First-principles data

formula & symmetry & case & measured & theory & remark & result \\
\hline
TlF$_{3}$ & No. 62 & - & - & DFT-HSE06 & - & calculated E$_{g}$ (direct) 3.267 eV \\
InCu$_{4}$La & No. 216 & Sr incorporated on the La sublattice, 1 in every 4 substituted & - & r²SCAN+D3(BJ)-ATM & - & ΔE$_{sub}$ 0.86 eV \\
Fe$_{2}$CaSi$_{2}$ & No. 139 & neutral vacancy on the Fe sublattice, supercell of 25 atoms & - & PBEsol+DMFT & - & highest long-lived on-site d-electron moment in the paramagnetic (PM) phase 1.166 μB; highest instantaneous on-site magnetic moment of the d electrons 2.017 μB \\
Pt$_{2}$FeTa & No. 139 & (100)-oriented surface, 7.7 Å thick & - & HISS & - & calculated band gap 0.00 eV \\
Cu$_{2}$IrMg$_{4}$ & - & (0001)-oriented slab, slab thickness of about 14 Å, indexed in the ordered cell, Mg atoms nearest the surface replaced with In & - & DFT-r2SCAN & - & calculated band gap 0.00 eV \\
ordered Ba$_{3}$Hf$_{1.5}$Zr$_{0.5}$O$_{7}$ & No. 38 & - & - & DFT-r2SCAN & - & electron effective mass m* 0.55 m_e \\
L12 Pd$_{3}$Fe & - & (311)-oriented surface, 5.8 Å thick & - & HSE03 & doubtful: the cells may be in different spin or electronic states, so their differences needn't come from the stated change & net spin moment 1.10 μB/atom \\
WAlO4 & C2/m & Pd substituting for Al, 1 in 8 & - & DFT-HSE06 & doubtful: it includes the strain energy of another functional's geometry & ΔE$_{sub}$ 8.13 eV \\
δ-AuSn & P63/mmc & W substituting for Au, 1 in 16 & - & DFT-PBEsol & - & ΔE$_{sub}$ 2.48 eV \\
ordered Ba$_{0.5}$Ca$_{0.5}$ & No. 129 & - & - & r²SCAN+SOC & doubtful: it includes the strain energy of another functional's geometry & enthalpy of formation 0.03 eV/atom \\
Ni$_{2}$TaTe$_{2}$ & No. 62 & - & - & HSE06+D3(BJ) & - & mean density of states in a window of roughly ±0.4 eV centred on E$_{F}$ 0.345 states/eV per atom \\
ZnRhY$_{6}$ & No. 12 & neutral vacancy on the Zn sublattice, 32-atom simulation cell, with respect to the elemental phases & - & DFT-PBEsol & - & formation energy 0.66 eV \\
RbO2Cl & Cmcm & - & - & DFT-PBEsol & - & atomic volume 19.8 A^3/atom \\
InGa4As5 & Cm & - & Ga0.8In0.2As (alloy, F-43m): band gap 1.13 eV (film, 300 K, direct; epitaxial single crystal on (100) GaAs, n = 1e17-1e18 cm-3, electroreflectance) & HSE12s & - & calculated band gap 1.16 eV \\
MgBeGe$_{2}$N$_{4}$ & No. 40 & - & - & DFT-HSE06 & - & atomic volume 10.4 A^3/atom \\
CuPdBaSb$_{2}$ & No. 129 & (100)-oriented surface, 7.0 Å thick & - & DFT-PBEsol & - & work function φ 3.98 eV \\